FeCo₂Ni (space group No. 123), +3.6% biaxial strain parallel to (001), zero out-of-plane strain by SevenNet-0 (machine-learned potential) => energy difference ΔE with respect to the unstrained lattice 23.43 meV per atom, average in-plane stress (σxx + σyy)/2 (tensile > 0) 5.890 GPa
Sn₂S₃Se, 2D sheet, under an in-plane biaxial strain of +2% by PET-OMat-S (machine-learned potential) => energy difference ΔE with respect to the unstrained lattice 7.704 meV per atom, average in-plane stress σ2D (+ tensile, − compressive) 1.460 N/m
AgAl₃ (space group No. 123), biaxial ε∥ = -1%, (001) plane by EAM (force field) => energy difference ΔE with respect to the unstrained lattice 1.094 meV per atom, average in-plane stress (σxx + σyy)/2 (tensile > 0) -1.070 GPa
AlN (space group F-43m), -2% uniaxial strain along [001] by CHGNet 0.3.0+D3(BJ) (machine-learned potential) => energy difference ΔE with respect to the unstrained lattice 1.207 meV per atom, uniaxial stress (tension positive) -1.561 GPa
GdScO3 (space group Pnma), +0.8% uniaxial strain along [010] by rigid-ion Morse (force field) => energy difference ΔE with respect to the unstrained lattice 0.496 meV per atom, uniaxial stress (tension positive) 1.538 GPa
α-cristobalite SiO2 (space group P41212), +2.4% biaxial strain in the (001) plane by revPBE+D3(BJ) => energy difference ΔE with respect to the unstrained lattice 3.537 meV per atom, average in-plane stress (σxx + σyy)/2 (tensile > 0) 1.488 GPa
diamond (carbon), biaxial ε∥ = -1.5%, (001) plane by GFN1-xTB (tight binding) => energy difference ΔE with respect to the unstrained lattice 9.675 meV per atom, average in-plane stress (σxx + σyy)/2 (tensile > 0) -18.96 GPa
rock-salt lead(II) selenide (space group No. 225), biaxial ε∥ = +0.8%, (110) plane by PET-OMat-S (machine-learned potential) => energy difference ΔE with respect to the unstrained lattice 0.952 meV per atom, average in-plane stress (σxx + σyy)/2 (tensile > 0) 0.619 GPa
pyrochlore yttrium hafnate (space group No. 227), biaxial ε∥ = -3%, (001) plane by MACE-MPA-0+D3(BJ) (machine-learned potential) => energy difference ΔE with respect to the unstrained lattice 29.35 meV per atom, average in-plane stress (σxx + σyy)/2 (tensile > 0) -12.50 GPa
Hf₃ZrC₂N₂ (space group No. 139), biaxial ε∥ = -2.25%, (001) plane by SevenNet-0 (machine-learned potential) => energy difference ΔE with respect to the unstrained lattice 22.69 meV per atom, average in-plane stress (σxx + σyy)/2 (tensile > 0) -13.89 GPa
K2NiF4-type Ba₂RuO₄ (space group No. 139), uniaxial strain ε = -2% along [100] by MACE-MPA-0 (machine-learned potential) => energy difference ΔE with respect to the unstrained lattice 1.904 meV per atom, uniaxial stress (tension positive) -1.930 GPa
tin monoselenide, 2D sheet, under an in-plane biaxial strain of -2% by GGA-PBEsol => energy difference ΔE with respect to the unstrained lattice 10.11 meV per atom, average in-plane stress σ2D (+ tensile, − compressive) -1.864 N/m, directionally averaged hole effective mass (harmonic mean) 0.074 m0